Calculated properties

Task: estimate the r2SCAN result for RhNiB (C2/m).
Answer: formation energy -0.27 eV per atom

Q: What does r2SCAN give for ZrMgY2O (P4/mmm)?
A: The CIE L* is 77, the a* value is -4, the color parameter b* is -2 and the chroma C* is 5.

Q: What does r2SCAN+rVV10 give for PdNTe (P21/c)?
A: The bare plasma frequency ωpl is 2.71 eV, the RMS Fermi velocity is 5.00 ×10⁵ m/s, the bulk resistivity × electron mean free path is 40.1 ×10⁻¹⁶ Ω m², the smallest principal plasma frequency is 0.13 eV, the max. plasma freq. is 3.50 eV and the product of bulk resistivity and mean free path (ρ0λ) along the optimal axis is 23.2 ×10⁻¹⁶ Ω m².

Q: What does r2SCAN give for Th(SeO3)2 (P21/c)?
A: The hydrostatic bulk modulus is 36.2 GPa.

Q: What does r2SCAN+rVV10 give for Ta2PTe2 (R-3m)?
A: The N(EF) including spin-orbit coupling is 0.45 per eV per atom.

Task: estimate the r2SCAN + spin-orbit coupling result for C18H14Te (C2/c).
Answer: SOC-induced valence-band spin splitting 0.00 meV, coefficient α of the SOC-induced valence-band spin splitting 0.00 eV Å, spin splitting of the conduction band 0.00 meV and k-linear conduction-band spin-splitting coefficient 0.00 eV Å

Task: estimate the r2SCAN+rVV10 result for Rb5PtO2Se (P4/mmm).
Answer: me* (DOS) 14 mₑ, Nc at 300 K 1.3e+21 per cm³, energy difference from the first conduction band to the next with the same spin 0.30 eV, effective mass of a hole (m*h) 6.3 mₑ, density-of-states mass md* for holes 7.2 mₑ and 300 K effective density of valence-band states NV 4.8e+20 per cm³

Q: What does r2SCAN give for Hg3NaFr4F12 (Im-3m)?
A: The Hg 5d electron count per atom (filled states) is 9.8, the mean energy of the filled mercury 5d states measured from the Fermi level is -4.58 eV, the F 2p electron count per atom (filled states) is 5.7 and the mean energy of the filled fluorine 2p states measured from the Fermi level is -2.35 eV.